bcc sodium
functional: PBEsol
DOS near EF (about ±0.2 eV): 0.458 states/eV per atom
avg. Fermi velocity vF: 10.71 10⁵ m/s
G_VRH: 2.81 GPa
Young's modulus (Voigt–Reuss–Hill average): 7.54 GPa
elastic constant C11: 8.86 GPa
elastic constant C12: 7.41 GPa
observed: shear modulus 2.53 GPa (bcc, 298 K), Young's modulus 6.8 GPa (bcc, 298 K), C11 7 GPa (single crystal, 300 K), C12 6.1 GPa (bcc, single crystal, 298 K)

trigonal Ga₃AlNSb₃ (P3m1)
functional: PBE
DOS near EF (about ±0.2 eV): 0.207 states/eV per atom

TaGe2Sb (R3m), +3% biaxial strain in the (0001) plane, other dimensions held
functional: r2SCAN+rVV10
DOS near EF (about ±0.2 eV): 0.560 states/eV per atom
avg. Fermi velocity vF: 3.450 10⁵ m/s
E(ε) − E(0): 17.66 meV per atom
average in-plane normal stress (+ tensile, − compressive): 4.170 GPa

wurtzite gallium bismuthide
functional: PBEsol
remark: doubtful
DOS near EF (about ±0.2 eV): 0.065 states/eV per atom

hexagonal zirconium molybdenum sulfide ZrMoS₄ (P6̄m2)
functional: r2SCAN+rVV10
remark: doubtful
DOS near EF (about ±0.2 eV): 0.146 states/eV per atom

cubic LuH₂ (lutetium dihydride) (Fm3̄m), at the lattice parameters of LaH₂
functional: rev-vdW-DF2
DOS near EF (about ±0.2 eV): 0.261 states/eV per atom
avg. Fermi velocity vF: 6.005 10⁵ m/s
G_VRH: 24.09 GPa
Young's modulus (Voigt–Reuss–Hill average): 46.72 GPa
elastic constant C11: 52.20 GPa
elastic constant C12: -4.06 GPa

Ni8CN (Fm-3m)
functional: PBE
DOS near EF (about ±0.2 eV): 1.586 states/eV per atom
spin polarization ratio near the Fermi energy: -45.23 %
maximum local spin moment: 0.689 Bohr magnetons

hexagonal WN (tungsten mononitride) (P6₃/mmc)
functional: PBE
DOS near EF (about ±0.2 eV): 0.325 states/eV per atom

LaB2C2 (P4/mbm), +1% uniaxial strain along [110]
functional: vdW-DF-cx
DOS near EF (about ±0.2 eV): 0.197 states/eV per atom

chromium gallium carbide MAX phase, uniaxially strained by -1.5% along [11̄00]
functional: PW91
DOS near EF (about ±0.2 eV): 0.794 states/eV per atom

orthorhombic W-Ir-Pt compound W₂IrPt (Pmm2)
functional: revTPSS
DOS near EF (about ±0.2 eV): 0.464 states/eV per atom
avg. Fermi velocity vF: 5.502 10⁵ m/s

monoclinic tantalum niobium nitride TaNbN (Cm)
functional: PBE
DOS near EF (about ±0.2 eV): 0.363 states/eV per atom